Simulation summary

Within r2SCAN, InLiNa2BrCl5 in P1 (remark: doubtful) is found to have an orientationally averaged effective hole mass (harmonic average) of 4.361 m_0.
Within MVS, As2STeSe in P2/m is found to have an orientationally averaged effective hole mass (harmonic average) of 0.241 m_0.
Within AK13, ordered Cd0.125Hg0.125Zn0.75Te in P3m1 is found to have an orientationally averaged effective hole mass (harmonic average) of 0.412 m_0.
CdK2GeTe4 in I-4 was studied in rMS-RPBEl, where its orientationally averaged effective hole mass (harmonic average) equals 0.685 m_0.